Calculated properties

r2SCAN+rVV10//rev-vdW-DF2 run on HCOOH* → COOH* + H* on Cp-precovered Ir(211) (1.6 Cp/nm²), simulation cell of 1.82 nm² in the surface plane (remark: not checked against measurements) finished: reaction energy (each species adsorbed separately) = -1.27 eV
r2SCAN+rVV10//rev-vdW-DF2 run on HCOOH* → HCOO* + H* on Rh(111) precovered with 1.3 hfac nm⁻², 1.57 nm² cell, hfac: hexafluoroacetylacetonate (remark: not checked against measurements; the slab's lower magnetic state isn't used) finished: reaction energy (each species adsorbed separately) = -0.70 eV
r2SCAN+rVV10//rev-vdW-DF2 run on reaction Al(N(CH3)2)Cl* → AlCl* + N(CH3)2* on Al/Cu-terminated θ-CuAl2(101) (remark: this method puts whole depositions too far uphill) finished: reaction energy (each species adsorbed separately) = 0.18 eV